formula & symmetry & case & method & remark & result \\
\hline
Cr$_{3}$Au$_{5}$ & No. 65 & - & HSE & not the ground state & density of states within about 0.4 eV of the Fermi level 0.282 states/eV per atom; spin polarisation near the Fermi level 6.04 %; largest spin moment on one atom 4.170 μB \\
Hf$_{2}$Ta$_{2}$AlC$_{3}$ & No. 194 & Zr$_{\mathrm{Hf}}$ defect, dopant: Zr, 25% & LDA (VWN) & - & density of states within about 0.4 eV of the Fermi level 0.260 states/eV per atom \\
fluorite-type PtSn$_{2}$ & - & Cu$_{\mathrm{Pt}}$ defect, dopant: Cu, 12.5% & r2SCAN+rVV10 & - & density of states within about 0.4 eV of the Fermi level 0.328 states/eV per atom \\
Fe$_{4}$Ni$_{3}$Pt$_{3}$Cu$_{2}$ & No. 139 & - & GGA-PBEsol & - & density of states within about 0.4 eV of the Fermi level 0.853 states/eV per atom; spin polarisation near the Fermi level -22.65 %; largest spin moment on one atom 2.678 μB; energy of mixing from Fe2Ni3Cu and Fe2Pt3Cu in the P4/mmm structure -15.11 meV/atom \\
RhCu$_{2}$Zn$_{5}$ & No. 12 & neutral V$_{\mathrm{Zn}}$ defect (next to 4 Cu, 2 Rh and 6 Zn), supercell of 32 atoms & HSE12 & - & density of states within about 0.4 eV of the Fermi level 0.211 states/eV per atom \\
FePt$_{3}$Ni$_{12}$ & No. 69 & Au$_{\mathrm{Ni}}$ defect (next to 8 Ni and 4 Pt), 1/24 substitution & r²SCAN & - & density of states within about 0.4 eV of the Fermi level 0.936 states/eV per atom; spin polarisation near the Fermi level -66.85 %; net spin moment of the cell 26.57 μB; largest spin moment on one atom 3.264 μB \\
MnAl & Pm-3m & Be substituting for Mn, 12.5% Be & r²SCAN & - & density of states within about 0.4 eV of the Fermi level 0.503 states/eV per atom; spin polarisation near the Fermi level -49.63 %; net spin moment of the cell 22.42 μB; largest spin moment on one atom 3.372 μB \\
BaLa$_{2}$Se$_{3}$ & No. 164 & - & HSE & - & density of states within about 0.4 eV of the Fermi level 0.351 states/eV per atom \\
ordered Hf$_{1.5}$Zr$_{0.5}$TaWSi$_{2}$ & No. 6 & - & BLYP & - & density of states within about 0.4 eV of the Fermi level 0.293 states/eV per atom \\
Ag12Zn3Ga & P4/mmm & - & r²SCAN & - & density of states within about 0.4 eV of the Fermi level 0.275 states/eV per atom \\
Sc$_{2}$HfPd$_{3}$Ge$_{3}$ & No. 38 & neutral Ge$_{\mathrm{Sc}}$ defect, supercell of 36 atoms & GGA-PBEsol & - & density of states within about 0.4 eV of the Fermi level 0.509 states/eV per atom \\
B2 NiMn & No. 221 & Fe$_{\mathrm{Mn}}$ defect, 1/16 substitution & SOGGA & - & density of states within about 0.4 eV of the Fermi level 0.813 states/eV per atom; spin polarisation near the Fermi level -51.18 %; net spin moment of the cell 69.41 μB; largest spin moment on one atom 3.526 μB \\
Ti$_{5}$V$_{3}$C$_{4}$ & No. 8 & neutral v$_{\mathrm{C}}$ defect (site 1 of 4), supercell of 36 atoms & HSE & - & density of states within about 0.4 eV of the Fermi level 0.523 states/eV per atom \\
Sr$_{2}$Pt$_{4}$Zn$_{3}$Ga & No. 21 & Co$_{\mathrm{Pt}}$ defect (site 1 of 3), 1/12 substitution & HSE & - & density of states within about 0.4 eV of the Fermi level 0.302 states/eV per atom \\
Fe$_{5}$Ge$_{3}$ & No. 193 & Al$_{\mathrm{Ge}}$ defect, 1/12 substitution & HSE & - & density of states within about 0.4 eV of the Fermi level 0.304 states/eV per atom; spin polarisation near the Fermi level -17.07 %; net spin moment of the cell 55.97 μB; largest spin moment on one atom 3.278 μB \\
Ir5Ge7 & I4mm & neutral Ir-on-Ge antisite (site 3 of 3), 36-atom cell & SCAN+rVV10 & - & density of states within about 0.4 eV of the Fermi level 0.375 states/eV per atom \\
Mo$_{2}$Ir$_{3}$Co$_{3}$ & No. 187 & Re$_{\mathrm{Mo}}$ defect (site 1 of 2), 1/6 substitution & r²SCAN & - & density of states within about 0.4 eV of the Fermi level 0.607 states/eV per atom; spin polarisation near the Fermi level -4.57 %; net spin moment of the cell 11.49 μB; largest spin moment on one atom 1.518 μB \\
Ba$_{2}$NiP & No. 160 & neutral V$_{\mathrm{Ba}}$ defect (site 2 of 2), supercell of 28 atoms & HISS & - & density of states within about 0.4 eV of the Fermi level 0.454 states/eV per atom \\
ZnAg & No. 227 & - & r2SCAN+SOC & - & density of states within about 0.4 eV of the Fermi level 0.252 states/eV per atom \\
NbW$_{2}$MoTe$_{8}$ & No. 156 & neutral Mo$_{\mathrm{W}}$ defect (site 1 of 2), supercell of 36 atoms & rVV10 & - & density of states within about 0.4 eV of the Fermi level 0.347 states/eV per atom \\
Y6LuGaO & F-43m & - & GGA-PBEsol & - & density of states within about 0.4 eV of the Fermi level 1.024 states/eV per atom; energy of mixing from Y6Ga2O and Y6Lu2O in the Fm-3m structure 46.10 meV/atom \\
Y2CuZnAs2O2 & P-4m2 & - & GGA-PBEsol & - & density of states within about 0.4 eV of the Fermi level 0.209 states/eV per atom \\
MnFe$_{2}$Ni$_{3}$ & No. 123 & - & HISS & - & density of states within about 0.4 eV of the Fermi level 0.372 states/eV per atom; spin polarisation near the Fermi level -48.95 %; largest spin moment on one atom 3.933 μB \\
TiNbWAl & No. 216 & neutral W$_{\mathrm{Ti}}$ defect, supercell of 32 atoms & HSE & - & density of states within about 0.4 eV of the Fermi level 0.543 states/eV per atom \\